DFT results

Crystal	Space group	System	Method	Remark	Result	measured
In2NiPd9	P4/mmm	substitutional Fe impurity at the Pd site (FePd) (site 3 of 4), 1 in every 18 substituted	TM	doubtful: it includes the strain energy of another functional's geometry	substitution energy E_sub 0.70 eV	-
Mg2YSnN	P4/mmm	neutral Sn-on-Mg antisite, 30-atom cell, from the pure elements	GGA-PBEsol	-	defect formation enthalpy ΔH_f 2.01 eV	-
TeZn	P4/nmm	-	DD-PBE0	-	theoretical E_g 1.17 eV	TeZn (F-43m): band gap 2.28 eV (298 K)
BPt2Sr	P3_212	-	r2SCAN meta-GGA	-	DOS near E_F (about ±0.4 eV) 0.341 states/eV per atom	-
Ag3Cu	P4/mmm	(110)-oriented surface, 6.0 Å thick film	r2SCAN+SOC	-	γ_surf 1.11 J/m2	-
CdK2P2Rb2	R-3m	-	HSE06 hybrid DFT	-	formation energy from the elements -0.36 eV atom⁻¹	-
Ag4HfSc	P4/mmm	(110)-oriented surface, 9.9 Å thick film	GGA-PBEsol	-	γ_surf 1.39 J/m2	-
CsO2Tl	R-3m	-	WC	-	B_0 78 GPa	-
Mo3S5Te3Zr	P3m1	substitutional As impurity at the S site (AsS) (site 4 of 5), 1 in every 20 substituted	PET-OMat-S (machine-learned potential)	doubtful: it includes the strain energy of another functional's geometry	substitution energy E_sub 2.02 eV	-
AuMgRbTe2	C2/m	neutral Mg vacancy (VMg), 30-atom simulation cell	HSE06 hybrid DFT	-	theoretical electronic gap between occupied and empty levels 1.548 eV	-
Ba2Pt8As	Cm	La substituting for Ba, 1 in 6	r2SCAN+SOC	-	DOS near E_F (about ±0.4 eV) 0.497 states/eV per atom	-
MgV4S8	F-43m	(001) surface, 4.9 Å film	HISS	-	magnetic moment per atom 0.46 μB/atom	-
open-framework Si (Si24)	-	Be at a substitutional site (BeSi) (site 2 of 3), dopant: Be, 1.67%	r2SCAN meta-GGA	doubtful	net magnetic moment of the simulation cell (spin only) 0.500 μB; largest local spin magnetic moment μ_spin 0.062 μB	-
Cu3Au-type Pt3Ti	-	substitutional Fe impurity at the Pt site (FePt), 1 in every 24 substituted	HSE06 hybrid DFT	doubtful	net magnetic moment of the simulation cell (spin only) 1.38 μB	-
Sn2Te3	R-3m	sheet, 1 monolayer	r2SCAN+rVV10+SOC	-	formation energy from the elements -0.17 eV atom⁻¹	-
GdOs2Si2	I4/mmm	(100)-oriented surface, 4.1 Å thick film	PBEsol+SOC	-	DOS near E_F (about ±0.2 eV) 0.931 states/eV per atom; largest local spin magnetic moment μ_spin 6.697 μB; maximum absolute site-resolved orbital moment m_orb 0.095 μB	-